{"compound": "single Hf atom on suspended single-layer GaS with one V_S in the top face", "system": "where it lands from above, in a periodic sheet of 63 atoms", "method": "r2SCAN+rVV10", "HOMO level, with the atom-side vacuum level as zero [eV]": -5.18, "E_LUMO − E_vac (atom side) [eV]": -3.90}
{"compound": "germanium (Ge)", "space_group": "Fd-3m, cubic", "system": "intrinsic SF on (111), under 2% tensile biaxial strain in the plane, repeated every 46 Å", "method": "HSE06 on r2SCAN geometries", "remark": "not checked against measurements; the cell has little or no gap", "computed band gap of the perfect crystal [eV]": 0.237}
{"compound": "gaseous AlCl2(OH2)⁻", "system": "singlet, in loosely held pieces, anion of: aquadichloroaluminium", "method": "ωB97X-D3(BJ)", "net atomic charge of aluminum in the Hirshfeld scheme [e]": -0.10, "Hirshfeld charge q(Cl) per atom [e]": -0.38}
{"compound": "gaseous IrCp(CNMe)", "system": "name: (cyclopentadienyl)(methyl isocyanide)iridium", "method": "ωB97M-V//ωB97X-D3(BJ)", "remark": "not checked against measurements; a ground state's spin is unsure", "vertical ionization energy [eV]": 6.15, "adiabatic ionization energy (AIE) [eV]": 5.96, "vertical electron affinity [eV]": 0.52, "EA_ad [eV]": 1.28}
{"compound": "H2O2 adsorbate on a clean RuAl(110) substrate", "system": "coverage 1.00 per nm², reacted: split into 2 × OH (on Al and Ru), 1 O-O bond opened", "method": "rev-vdW-DF2", "remark": "the same calculation in r2SCAN+rVV10 missed its lab check; other products may be lower", "E_ads for reactive adsorption from the gas phase (negative if exothermic) [eV]": -4.94}
{"compound": "Sc/Ta co-doped tetragonal HfO2 (P42/nmc) with 3.12% Sc and 3.12% Ta on the cation sites", "system": "stress-free, one quasi-random Hf30ScTaO64 cell", "method": "GGA-PBEsol", "remark": "not checked against measurements", "shortest pseudocubic lattice parameter [Å]": 5.043, "intermediate pseudocubic lattice constant [Å]": 5.045, "longest pseudocubic axis [Å]": 5.169}
{"compound": "Pd5TlAs", "space_group": "P4/mmm, tetragonal", "system": "r2SCAN structure", "method": "r2SCAN + Boltzmann transport with a constant mean free path", "remark": "this method missed its lab check; a component's sign depends on the scattering that is assumed; the bands' parts of the mean Hall coefficient nearly cancel, so unequal scattering could change even its sign", "low-field ordinary Hall constant at 295 K for a field applied along the a direction (positive if hole-like) [×10⁻¹⁰ m³/C]": -1.55, "RH (ordinary, B → 0, B ∥ c, T = 295 K, negative if electron-like) [×10⁻¹⁰ m³/C]": 7.57, "ordinary Hall coefficient R0 in the weak-field limit at 295 K, averaged over directions (negative for electron-like carriers) [×10⁻¹⁰ m³/C]": 1.49}
{"compound": "rhodium monosilicide (RhSi)", "space_group": "P2_13, cubic", "method": "PBEsol + non-self-consistent spin-orbit coupling on rescaled r2SCAN geometries", "remark": "not checked against measurements", "bulk Sharvin conductance per unit area in the [100] direction at 300 K [×10¹⁵ S/m²]": 0.0955}
{"compound": "Si0.5Ge0.5(100)-(2×1) with the dangling bond of every dimer atom saturated by one H", "system": "C atom (in C2H5O; bonded to 3 H and C) of reacted MeCHO (turned into C2H5O (with H from the slab, on Si)), coverage 0.82 per nm²", "method": "PBEsol ΔSCF on r2SCAN+rVV10 geometries", "remark": "one random arrangement of the alloy; other products may be lower", "BE(C 1s) relative to E_vac of the surface prior to adsorption (single-line experimental calibration) [eV]": 289.62}
{"compound": "amorphous InGaZnO_x (In/Ga/Zn molar ratio 4/2/3)", "system": "In atom (bonded to 5 O; 3.80 Å from the defect) at an O vacancy (charge 0; the missing O was bonded to 3 In; nearest metals In at 1.5 Å, In at 2.1 Å, In at 2.5 Å, Zn at 2.8 Å and Zn at 3.3 Å)", "method": "r²SCAN", "remark": "such values missed their lab check, which had only other elements; a learned potential made the glass", "¹¹⁵In quadrupolar coupling constant C_Q [MHz]": -231, "EFG asymmetry parameter η": 0.43}
{"compound": "gallium mononitride (GaN)", "system": "Sr on the Ga site (Sr_Ga)", "method": "r²SCAN", "dNN(Sr–N) at q = +1 [Å]": 2.32, "distance of the Sr atom from the lattice site, charge +1 [Å]": 0.09, "dNN(Sr–N) at q = 0 [Å]": 2.28, "distance of the Sr atom from the lattice site, charge 0 [Å]": 0.19, "dNN(Sr–N) at q = -1 [Å]": 2.30, "distance of the Sr atom from the lattice site, charge -1 [Å]": 0.03}
{"compound": "single Pd atom on unsupported pristine trigonal-prismatic (1H) monolayer MoS2 at 4% equibiaxial tensile strain", "method": "HSE06+rVV10 on r2SCAN+rVV10 geometries", "remark": "not checked against measurements; assumes that the spin changes freely", "ΔE‡ for passage through the sheet, relative to the landing site [eV]": 2.91}
{"compound": "gas-phase dissociation InH3(NCMe)⁺ (in loosely held pieces) → InH3⁺ (as loosely held pieces) + MeCN", "system": "NCMe: acetonitrile", "method": "ωB97M-V//ωB97X-D3(BJ)", "remark": "not checked against measurements", "ΔE_diss(0 K) [eV]": 1.73}
{"compound": "amorphous InGaZnO_x (In/Ga/Zn molar ratio 1/3/2)", "system": "In atom (neighbours O at 2.09, 2.10, 2.11, 2.17 and 2.18 Å; nearest metal Zn at 2.89 Å), defect-free, quenched sample 4", "method": "r²SCAN", "remark": "not checked against measurements; a learned potential made the glass", "initial-state In 1s core-level shift (CLS) from the mean In binding energy in the defect-free film [eV]": -0.19}
{"compound": "m-Hf0.5Zr0.5O2(101) surface (P21/c phase)", "system": "with water at a chemical potential of -1.5 eV from a free molecule's energy at 0 K, lowest termination found", "method": "r2SCAN+rVV10", "remark": "not checked against measurements", "surface energy [J/m²]": 2.01, "water coverage [H2O per nm²]": 0}
{"compound": "Mo_W substitutional defect in amorphous W4N", "system": "mean over sites", "method": "PBEsol on r2SCAN geometries", "remark": "not checked against measurements; a learned potential made the glass", "E_f of the substitutional defect relative to bulk Mo and bulk W [eV]": -0.11}